Computed values

compound; space group; system; method; remark; equilibrium activation energy of diffusion by Al vacancies, from its most stable site (Cu-rich) [eV]; equilibrium activation energy of diffusion by Al vacancies, from its most stable site (Al-rich) [eV]
tetragonal CuAl2; #140; In dissolved, rich limits from the elemental reference phases or the onset of spontaneous vacancy formation, neglecting secondary compound phases; RPBE on r2SCAN geometries; the same calculation in r2SCAN missed its lab check; 1.53; 1.75